{"compound": "adsorbate-free Si-terminated Ge(001) surface with 2×1 periodicity", "system": "reaction SiH2Cl2(g) → SiHCl2* + H* (dissociative adsorption) at the two atoms of one dimer (bare Si and bare Si), 2.56 nm² surface cell", "method": "r2SCAN+rVV10", "Si-Si distance at the transition state (a bond that the reaction forms) [Å]": 2.90, "H-Si distance at the transition state (a bond that the reaction forms) [Å]": 1.67, "Si-H distance at the transition state (a bond that the reaction breaks) [Å]": 1.61, "lower bound on the transition state's imaginary frequency [cm-1]": 87}
{"compound": "loss of one H atom from adsorbed CHOH to the Ir(211) surface, leaving COH* and H*", "method": "rev-vdW-DF2", "C-H distance in the transition state (breaking bond) [Å]": 1.28, "magnitude of the transition state's imaginary frequency (rigid slab) [cm-1]": 202, "net Bader charge on the adsorbate in the transition state [e]": -0.09, "zero-point correction to the forward barrier [eV]": -0.09}
{"compound": "Zr-doped SrTiO3 perovskite (1 Zr replacing Ti per 4 f.u.)", "system": "(110) epi film, biaxial strain +2%, SG P1, pc axes a ≤ b, single domain, 0 K, const. strain", "method": "PBEsol", "remark": "the same calculation in r2SCAN+rVV10 missed its lab check; a very soft mode makes the permittivity uncertain normal to the film; for one orientation of the dopants; the cell is polar, so this may be a frozen ferroelectric's response; omits the quantum motion that keeps real SrTiO3 non-polar", "mean static permittivity": 75.5, "static permittivity normal to the film": 84.2, "static permittivity along a": 103, "static permittivity along b": 73.1, "static permittivity along c": 50.1}
{"compound": "non-crystalline In–Ga–Zn oxide with [In]:[Ga]:[Zn] = 3:1:1", "system": "In atom (bonded to 6 O; to 5 O without the defect; 2.94 Å from the defect) at interstitial H (charge +1; as a hydroxyl; nearest metals In at 2.5 Å, In at 2.8 Å, In at 2.9 Å, In at 3.1 Å and In at 3.1 Å)", "method": "r2SCAN", "remark": "not checked against measurements; a learned potential made the glass; without the cell's charged background, about 0.2 eV higher per unit of positive charge; with the core hole its sign may differ", "initial-state In 1s binding-energy shift (relative to its element's mean in the defect-free film) [eV]": 0.24, "initial-state In 1s binding-energy shift (relative to the same atom without the defect) [eV]": 0.23}
{"compound": "gas-phase reaction MnCp(CO)2(PF3) → MnCp(CO)(PF3) + CO", "method": "a collision-limit estimate on ωB97M-V//PBE0-D3(BJ)", "remark": "not checked against measurements; unsure, as CCSD(T) disagrees; a ground state's spin is unsure", "log10 of an upper bound on the high-pressure rate constant in s⁻¹ (200 °C)": -1.4, "log10 of an upper bound on the high-pressure rate constant in s⁻¹ (300 °C)": 2.2, "log10 of an upper bound on the high-pressure rate constant in s⁻¹ (400 °C)": 4.7}
{"compound": "(100)-oriented orthorhombic Hf0.5Zr0.5O2 on amorphous SiO2", "system": "O vacancy (charge 0; 0.7 Å into the amorphous SiO2 from the interface; nearest its centre are O at 2.1 Å, O at 2.5 Å and Hf at 2.5 Å) in a stack", "method": "PBEsol on HSE06 geometries", "remark": "atoms' shifts narrowly missed their lab check; one small model of the interface; the alloy is an ordered stand-in; atoms move off their sites", "initial-state Zr 3d binding-energy shift caused by the defect (one atom 3.4 Å from the defect's centre) [eV]": 0.01, "initial-state O 1s binding-energy shift caused by the defect (one atom 3.4 Å from the defect's centre, the lower in value of 2 sorts there) [eV]": -0.23, "initial-state O 1s binding-energy shift caused by the defect (one atom 3.4 Å from the defect's centre, the higher in value of 2 sorts there) [eV]": -0.02, "initial-state O 1s binding-energy shift caused by the defect (one atom 3.5 Å from the defect's centre) [eV]": 0.15}
{"compound": "β-Ga2O3", "space_group": "C2/m", "system": "Mg on Ga's site, octahedral Ga site, charge -1, no free-carrier scattering, 1e20 defects/cm³, averaged over directions", "method": "HSE06 (partly with r2SCAN force constants) + T-matrix and Boltzmann transport", "remark": "the same calculation in r2SCAN missed its lab check on dopants that give free carriers", "lattice thermal conductivity at 300 K (with only the defect's mass change) [W/(m K)]": 15.8}
{"compound": "alpha-Al2O3", "space_group": "R-3c", "system": "interstitial Zn, in the lowest form on its migration path", "method": "PBEsol", "remark": "a rival form or path lies close; not checked against measurements", "relaxation volume (charge +2, Fermi level at the valence band top) [Å³]": 12.6, "relaxation volume (charge +2, Fermi level at the conduction band bottom) [Å³]": 29.0}